Simulation summary

a collision-limit estimate on ωB97M(2)//PBE0-D3(BJ) predicts that the gas-phase reaction GeMe3(NHiPr) → GeMe3 + NHiPr (remark: not checked against measurements) has a log10 k$_{∞}$ (s⁻¹), upper bound, 200 °C of -19.2, a log10 k$_{∞}$ (s⁻¹), upper bound, 300 °C of -12.4 and a log10 k$_{∞}$ (s⁻¹), upper bound, 400 °C of -7.6.
r2SCAN+rVV10//rev-vdW-DF2 predicts that MoCl3 adsorbed on Mo(110) (remark: the same calculation in rev-vdW-DF2 missed its lab check on binding energies; some starts fell apart, so it may be short-lived) has an adsorption free energy in the harmonic approximation at 200 °C and 10 Pa of -3.43 eV, an adsorption free energy in the harmonic approximation at 300 °C and 10 Pa of -3.14 eV and an adsorption free energy in the harmonic approximation at 400 °C and 10 Pa of -2.86 eV.